Simulation summary

Compound, Case, Functional, Remark, Result
pristine InP(110) after adsorption of 2.0 HF/nm², simulation cell with a 1.47 nm² cross-section parallel to the surface, r2SCAN+rVV10, "a rebuilt layer, which a real surface needn't reach; from a provisional projection", "initial-state average ICOHP of the back bonds to P left unbroken, for surface In that gains 1 added F neighbours -4.76 eV; mean ICOHP of the intact In–P back bonds after modification, for surface In bonded to 1 added F -4.53 eV"
clean (111) facet of Cu, "reaction [C4H9O3P]H* + Hf(OtBu)4 → [C4H9O3P]Hf(OtBu)3* + tBuOH (Hf(OtBu)4 = tetrakis(tert-butoxo)hafnium) at a full inhibitor layer of butylphosphonic acid (bound by BuPO3H2 → PC4H10O3* + ½ H2; 5.4 per nm²), less one molecule per cell,, cell footprint 1.48 nm²", r2SCAN+rVV10, "not checked against measurements; a chelated product may be lower; a product has no bond to the surface, and might desorb; the reference layer relaxed to a lower form; the separated products may be too high", reaction energy between isolated reactants and isolated products 1.33 eV